Calculated properties

DFT-r2SCAN predicts that Nb₃CN₂ in No. 187 (under biaxial strain of -4.5% in the (0001) plane) has a density of states within about 0.2 eV of the Fermi level of 0.353 states/eV per atom. RPBE gives ZrHfSiN in No. 160 a density of states within about 0.2 eV of the Fermi level of 0.435 states/eV per atom and a mean Fermi velocity of 5.854 10⁵ m/s. DFT (LDA) gives NbCo2 in P6422 (at 4.5 GPa) a density of states within about 0.2 eV of the Fermi level of 1.255 states/eV per atom, a spin polarisation near the Fermi level of -19.22 % and a largest spin moment on one atom of 0.137 μB. rSCAN predicts that Ru₂Rh in No. 63 (-3% (100) biaxial strain, out-of-plane dimension fixed) has a density of states within about 0.2 eV of the Fermi level of 0.750 states/eV per atom.